Simulation summary

Crystal	Symmetry	Method	Mean distance from Cs to its 10 nearest neighbours [Å]	Mean distance from Rb to its 10 nearest neighbours [Å]
AuRbCs2C4N4	Cc	r²SCAN	3.409	3.260